r²SCAN gives an interstitial H atom near the interface of a SiO2 layer on Si(110) (2.2 Å into the Si from interface 1, bonded to 2 Si at charge +1, bonded to 1 Si at charge -1) (remark: one site in one model; shallow levels aren't counted) a stable charge with the Fermi level at the VBM of Si of 1 e and a stable charge with the Fermi level at the CBM of Si of -1 e.
HISS predicts that a Si vacancy defect near the (001) Si/Si3N4 interface (3.8 Å into the Si from interface 1) (remark: one site in one model; shallow levels aren't counted; the defect moves or rebonds away from this site; includes a wider rearrangement of the stack; the carrier is trapped on other atoms nearby) has a stable charge with the Fermi level at the VBM of Si of 2 e and a stable charge with the Fermi level at the CBM of Si of -2 e.
HSE06 gives a silicon dangling bond with two silicon back bonds and one oxygen back bond near the interface of aluminum-doped HfO2 on SiO2/Si(001) (0.5 Å into the Si from interface 4, the lower (001) face of Si against SiO2) (remark: one site in one model; shallow levels aren't counted) a stable charge with the Fermi level at the VBM of Si of 1 e and a stable charge with the Fermi level at the CBM of Si of 0.00 e.
HSE06 predicts that an O vacancy near the interface of HfO2 on Si(001) (3.2 Å into the amorphous HfO2 from interface 2, the lower (001) face of Si against HfO2, at a site bonded to 3 Hf) (remark: one site in one model; shallow levels aren't counted; a lower structure may be missing) has a stable charge with the Fermi level at the VBM of Si of 2 e and a stable charge with the Fermi level at the CBM of Si of 0.00 e.
TASK predicts that a Si dangling bond (backed by two Si and one O) with P in place of the Si near the interface of Al2O3 on Si(001) (0.6 Å into the Si from interface 1, the upper (001) face of Si against Al2O3) (remark: one site in one model; shallow levels aren't counted; the defect moves or rebonds away from this site) has a stable charge with the Fermi level at the VBM of Si of -1 e and a stable charge with the Fermi level at the CBM of Si of -2 e.
TASK predicts that an interstitial H atom near the interface of a Si4O5N2 layer on Si(001) (5.5 Å into the Si from interface 1, bonded to 2 Si at charge +1, bonded to 1 Si at charge -1) (remark: one site in one model; shallow levels aren't counted; its depth differs with its charge) has a stable charge with the Fermi level at the VBM of Si of 1 e and a stable charge with the Fermi level at the CBM of Si of -1 e.
TASK gives an O vacancy near the interface of Hf0.5Zr0.5O2/SiO2 on Si(001) (4.7 Å into the amorphous Hf0.5Zr0.5O2 from interface 3, the second interface of SiO2 with Hf0.5Zr0.5O2, at a site bonded to 2 Hf + 1 Zr) (remark: one site in one model; shallow levels aren't counted; includes a wider rearrangement of the stack; a lower structure may be missing) a stable charge with the Fermi level at the VBM of Si of 2 e and a stable charge with the Fermi level at the CBM of Si of 0.00 e.